- thermal ALD of Rh on Rh(111) using RhH(PF₃)₄ and HCOOH, doses: 10 Pa for 2 s then 100 Pa for 10 s, with 5 s purges: a mean-field microkinetic model on r²SCAN+rVV10//rev-vdW-DF2 (worse than guessing on published processes) (remark: this model missed its lab check; the slab's lower magnetic state isn't used; no growth of Rh; that may be false, as this functional puts deposition too far uphill) net growth per cycle (GPC) of Rh at 100 °C 0.077 atoms/nm²
- H on O's site in a stack of monoclinic HfO₂(010) between TiN(001) electrodes, 1.8 Å from the outermost atomic plane of the electrode at interface 1, coordinated by 3 Hf and 1 Ti, 9.4×10¹³ cm⁻²: r2SCAN meta-GGA (remark: one site in one model; not checked against measurements) ΔE_f at the gate-electrode Fermi level, H₂ and O₂ molecules as references 5.15 eV
- isolated system of one neutral tantalum atom and one neutral iridium atom, most stable electronic state found within the spin-unrestricted approach: scalar-relativistic r²SCAN expectation value of the S² operator with the atoms 0.45 Å apart 2.01, expectation value of the S² operator with the atoms 0.5 Å apart 0.00, expectation value of the S² operator with the atoms 0.6 Å apart 2.07, expectation value of the S² operator with the atoms 0.7 Å apart 6.00, expectation value of the S² operator with the atoms 0.8 Å apart 2.59, expectation value of the S² operator with the atoms 0.9 Å apart 2.26
- an O vacancy in amorphous InGaZnO4 of low density (5.53 g/cm³), 168-atom sample no. 1: r²SCAN + transition-state theory (remark: a learned potential made the glass; not checked against measurements) log D (base 10, D in cm²/s) for the +2 charge state at 100 °C -20.4, log D (base 10, D in cm²/s) for the +2 charge state at 200 °C -16.5, log D (base 10, D in cm²/s) for the +2 charge state at 300 °C -14.0, log D (base 10, D in cm²/s) for the +2 charge state at 400 °C -12.2
- *SiHCH₃ → *CH₃ + *SiH on the Si-terminated (111) facet of CoSi₂: rev-vdW-DF2 (remark: not checked against measurements) reaction energy E_rxn, non-interacting separate adsorbates 0.08 eV
- hydroxylated monoclinic ZrO₂ (1̄11) surface with a bridging OH density of 4.5 nm⁻², reaction O-H* + Ru(tmm)(CO)3 → O-Ru(CO)3(tmm·H)* (Ru(tmm)(CO)3 = tricarbonyl(trimethylenemethane)ruthenium) at a full inhibitor layer of aniline (bound by aniline + OH* → C6H6N* + H2O; 2.3 per nm²), surface cell area 1.33 nm²: r²SCAN+rVV10 (remark: not checked against measurements) reaction energy from the separated reactants to the adsorbed products 0.18 eV
- amorphous 2:1:3 indium-gallium-zinc oxide, O atom (neighbours Zn at 2.04 Å (which has 5 O), In at 2.07 Å (3 O), In at 2.18 Å (6 O), In at 2.27 Å (6 O); 2.77 Å from the defect) at an O vacancy (charge +1; the missing O was bonded to 1 In and 2 Zn; nearest metals In at 1.4 Å, Zn at 2.5 Å, Zn at 2.8 Å, In at 3.0 Å and Zn at 3.2 Å): HSE06 on r²SCAN geometries (remark: not checked against measurements; a learned potential made the glass; this form is never the stable one in HSE06) oxygen-17 isotropic hyperfine coupling (HFC) -44.9 MHz, ¹⁷O HFC tensor principal value of least magnitude -29.1 MHz, intermediate-magnitude principal value of the ¹⁷O hyperfine tensor -30.0 MHz, ¹⁷O hyperfine principal value (largest in magnitude) -75.7 MHz
- gaseous MoFCl3⁻, quartet, anion of: trichlorofluoromolybdenum: PBE0-D3(BJ)//ωB97X-D3(BJ) (remark: the doublet is spin-contaminated, so the true gap may differ much) electronic energy of the doublet relative to the quartet 0.50 eV
- polar orthorhombic (Pca21) ZrO2 with Ta on 12.5% of the cation sites and N on 6.25% of the anion sites, stress-free, one quasi-random Zr28Ta4O60N4 cell, uniform polarization reversal with oxygen crossing the cation planes, through Pbcm: GGA-PBEsol (remark: not checked against measurements) energy barrier to polarisation reversal, ΔE_b 123.7 meV per formula unit, ΔE between final and initial polarization states, E_final − E_initial, with dopants kept on their original sites 8.9 meV per formula unit, ½ΔP on switching, c-axis component 65.4 μC/cm²
- SiHOC(CH₃)(CHC(CH₃)(O))(ads) → SiOC(CH₃)(CHC(CH₃)(O))(ads) + H(ads) on Ru(101̄5): harmonic transition-state theory on r²SCAN+rVV10//rev-vdW-DF2 (remark: the same calculation in rev-vdW-DF2 missed its lab check on barriers; a bond is so stretched that an adsorbate may be little more than its pieces) log10 of the forward rate coefficient in s⁻¹ at 200 °C 11.2, log10 of the forward rate coefficient in s⁻¹ at 300 °C 11.5, log10 of the forward rate coefficient in s⁻¹ at 400 °C 11.8
- coherently strained In₀.₅Al₀.₅As on In₀.₅Ga₀.₅As(001), As atom (bonded to 1 Al at 2.48 Å, 1 Ga at 2.49 Å and 2 In at 2.62 Å; 0.7 Å into the In0.5Ga0.5As from the interface) in a stack: PBEsol ΔSCF on HSE06 geometries (remark: atoms' shifts narrowly missed their lab check; one small model of the interface; the alloy is an ordered stand-in) arsenic 3d binding energy minus its average over the interior of the In₀.₅Ga₀.₅As -0.03 eV, initial-state shift ΔE_B of the As 3d level relative to its mean in the interior of the In₀.₅Ga₀.₅As -0.09 eV, core-hole screening contribution to the As 3d shift with respect to the average line in the interior of the In₀.₅Ga₀.₅As 0.06 eV
- amorphous Si3N4 with 4.3 NH2 and 4.3 NH per nm², Al atom (bonded to 3 Cl, and to N of the surface) of intact adsorbed AlCl3, coverage 0.86 per nm²: PBEsol ΔSCF on r²SCAN+rVV10 geometries (remark: its lab check passed, but had no case like this; one small patch, and a learned potential made the glass; the surface is metastable, as it has a lower form; its calibration, in a metal, may not carry over) Al 2p3/2 core-electron binding energy (CEBE) from the adsorbate-free substrate's vacuum level on a scale anchored to one measured line 78.56 eV
- interstitial Zn atom in amorphous SiOC with 9% C and no H, charge: 0, configurational average over supercells: r2SCAN meta-GGA (remark: not checked against measurements; the glass is a bond-switching model; a lower path may be missing) migration energy barrier to a distance of 10 Å, referenced to the lowest site 1.61 eV
- a-SiO₂ (4.1 OH/nm²), inhibitor layer of octylphosphonic acid (bound by OctPO3H2 + OH* → PC8H18O3* + H2O), surface cell area 1.45 nm²: ωB97M-V//r²SCAN+rVV10 (remark: r2SCAN+rVV10 missed its lab check on layers' densities and losses; one patch of a glass that a learned potential made; the slab has a lower form) saturation uptake per unit area, until sites run out or further molecules gain over 0.6 eV less than the first 4.1 molecules per nm²
- a-Ta₂O₅ (4.7 OH/nm²), reaction O-H* + Ru(EtCp)2 → O-Ru(EtCp)* + EtCpH (Ru(EtCp)2 = bis(ethylcyclopentadienyl)ruthenium) at a full inhibitor layer of bis(dimethylamino)dimethylsilane (bound by SiMe2(NMe2)2 + H* → SiC4H12N* + C2H7N; 3.1 per nm²), 1.27 nm² supercell, gas pressure 10 Pa: transition-state theory on ωB97M-V//r²SCAN+rVV10 (remark: not checked against measurements; from a constrained structure, not a true saddle; one patch of a glass that a learned potential made; the slab has a lower form; with estimated vibrations) log10 of the rate constant from the adsorbed state in s⁻¹ at 250 °C -49.8
- HfF4 adsorbed on amorphous HfO2 with 6.7 OH per nm², coverage 0.84 per nm², intact: HSE06-D3//r²SCAN+rVV10 (remark: not checked against measurements; one small patch, and a learned potential made the glass) E_ad (negative values indicate attraction to the surface) -3.16 eV